Simulation summary

formula, symmetry, case, theory, remark, result
HfZr3SeTe7, Pm, "As incorporated on the Te sublattice (site 5 of 7), 1 in 14", rVV10, -, density of states within about 0.4 eV of the Fermi energy 0.299 states/eV per atom
Cs2NaWF6 (cesium sodium tungsten fluoride), Fm-3m, "neutral missing F atom, 30-atom cell", HSE06 hybrid DFT, "doubtful: the average over energy may be far from the value at the Fermi level itself, and can even change the other way", density of states within about 0.4 eV of the Fermi energy 0.304 states/eV per atom
SrMgZn2Ge2 (strontium magnesium zinc germanide), P-3m1, -, AM05, -, density of states within about 0.4 eV of the Fermi energy 0.204 states/eV per atom
Ru-Co-Cu compound RuCo4Cu9, P-6m2, "Au incorporated on the Cu sublattice (site 3 of 5), 11.1% Au", r2SCAN meta-GGA, -, density of states within about 0.4 eV of the Fermi energy 0.610 states/eV per atom; electron spin polarization in an energy window around EF -33.76 %; cell spin magnetic moment 8.385 μ_B; largest local magnetic moment (spin contribution) 2.015 μ_B
Ti3Nb2CN4, I4mm, -, r2SCAN+SOC, -, density of states within about 0.4 eV of the Fermi energy 0.390 states/eV per atom
VTaO4 (vanadium tantalum oxide), P2/c, "neutral native Ta interstitial, 24-atom cell", GGA-PBEsol, -, density of states within about 0.4 eV of the Fermi energy 0.275 states/eV per atom; electron spin polarization in an energy window around EF 28.86 %; cell spin magnetic moment 5.021 μ_B; largest local magnetic moment (spin contribution) 1.816 μ_B
MgCo2P2 (magnesium cobalt phosphide), I4/mmm, -, MGGAC, -, density of states within about 0.4 eV of the Fermi energy 0.546 states/eV per atom
beta-NiMn, -, "Pd incorporated on the Ni sublattice, 1 in 16", r2SCAN meta-GGA, -, density of states within about 0.4 eV of the Fermi energy 0.482 states/eV per atom; electron spin polarization in an energy window around EF -36.16 %; cell spin magnetic moment 76.18 μ_B; largest local magnetic moment (spin contribution) 3.881 μ_B
corundum-type V2O3, -, "In incorporated on the vanadium sublattice, 1 in 16", r2SCAN meta-GGA, -, density of states within about 0.4 eV of the Fermi energy 0.433 states/eV per atom; electron spin polarization in an energy window around EF 99.42 %; cell spin magnetic moment 30 μ_B; largest local magnetic moment (spin contribution) 1.704 μ_B
Ir-Rh-Cu compound IrRh3Cu3, P63/m, -, vdW-DF3-opt2, -, density of states within about 0.4 eV of the Fermi energy 1.050 states/eV per atom
NbW4MoC6 (niobium tungsten molybdenum carbide), P-6m2, -, GGA-PBEsol, -, density of states within about 0.4 eV of the Fermi energy 0.278 states/eV per atom
Ti6CN2, P42/mnm, -, r2SCAN meta-GGA, -, density of states within about 0.4 eV of the Fermi energy 0.502 states/eV per atom
Rh-Sc-Sn compound Rh4ScSn7, Imma, middle pair, HSE06 hybrid DFT, -, density of states within about 0.4 eV of the Fermi energy 0.350 states/eV per atom
La8As3Se5, R-3m, -, optB88-vdW, -, density of states within about 0.4 eV of the Fermi energy 0.526 states/eV per atom
La-Pt-Zn-Ga compound La2Pt4ZnGa3, P-4m2, -, GGA-PBEsol, -, density of states within about 0.4 eV of the Fermi energy 0.622 states/eV per atom
Mg-Ag-In compound Mg2Ag2In, P4/mbm, -, r2SCAN+D3(BJ)-ATM, doubtful, density of states within about 0.4 eV of the Fermi energy 0.248 states/eV per atom
delta-WC, -, "La incorporated on the W sublattice, 1 in 18", HSE06 hybrid DFT, "doubtful: the average over energy may be far from the value at the Fermi level itself, and can even change the other way", density of states within about 0.4 eV of the Fermi energy 0.243 states/eV per atom
BaW4O12, Im-3m, "Mo substituting for W, 1 in 8", GGA-PBEsol, -, density of states within about 0.4 eV of the Fermi energy 0.168 states/eV per atom
Ru-Ag-Zn compound RuAg2Zn5, Fmmm, "neutral missing Ru atom, 32-atom cell", DFT-LDA, -, density of states within about 0.4 eV of the Fermi energy 0.345 states/eV per atom
Mg-Pr-Ni compound MgPrNi4, F-43m, "neutral missing Mg atom, 24-atom cell", r2SCAN meta-GGA, "doubtful: the cells may be in different spin or electronic states, so their differences needn't come from the stated change", density of states within about 0.4 eV of the Fermi energy 1.095 states/eV per atom; electron spin polarization in an energy window around EF 57.42 %
SnTe, Fmmm, -, HSE06 hybrid DFT, -, density of states within about 0.4 eV of the Fermi energy 0.183 states/eV per atom
Ti-W-Cu compound Ti2WCu, P4/mmm, "neutral missing Cu atom, 32-atom cell", GGA-PBEsol, -, density of states within about 0.4 eV of the Fermi energy 0.979 states/eV per atom
Pd-Ni-In compound PdNiIn4, Fmmm, "Zn incorporated on the In sublattice, 1 in 16", r2SCAN+SOC, -, density of states within about 0.4 eV of the Fermi energy 0.420 states/eV per atom
La2Zn4SnGe3, C222, "Si substituting for Ge (4-fold site), 1 in 9", optB88-vdW, -, density of states within about 0.4 eV of the Fermi energy 0.393 states/eV per atom
MgAgF4, P21/c, -, TASK, -, density of states within about 0.4 eV of the Fermi energy 0.296 states/eV per atom
Ti-Ru-Al compound Ti6Ru7Al16, Fm-3m, "neutral missing Ru atom (site 1 of 2), 29-atom cell", GGA-PBEsol, -, density of states within about 0.4 eV of the Fermi energy 0.725 states/eV per atom
Mg-Y compound Mg5Y3, Cmmm, -, BEEF-vdW, -, density of states within about 0.4 eV of the Fermi energy 0.847 states/eV per atom
Nb-Zn compound Nb6Zn7, R-3m, "W incorporated on the Nb sublattice (15-fold site), 1 in 24", HSE03, -, density of states within about 0.4 eV of the Fermi energy 0.480 states/eV per atom
Ba5SbP2, Fmmm, -, HISS, -, density of states within about 0.4 eV of the Fermi energy 0.410 states/eV per atom
Pd-Au-In compound PdAu2In, P4/mmm, "neutral missing In atom, 32-atom cell", r2SCAN meta-GGA, -, density of states within about 0.4 eV of the Fermi energy 0.347 states/eV per atom
Cu-Sn compound Cu3Sn, P63/mmc, "Mn incorporated on the Cu sublattice, 5.56% Mn", GGA-PBEsol, -, density of states within about 0.4 eV of the Fermi energy 0.320 states/eV per atom; electron spin polarization in an energy window around EF -9.95 %; cell spin magnetic moment 3.41 μ_B; largest local magnetic moment (spin contribution) 3.271 μ_B
Sc2TiSnN (scandium titanium tin nitride), P4/mmm, "La incorporated on the Sc sublattice, 1 in 12", N12, -, density of states within about 0.4 eV of the Fermi energy 0.874 states/eV per atom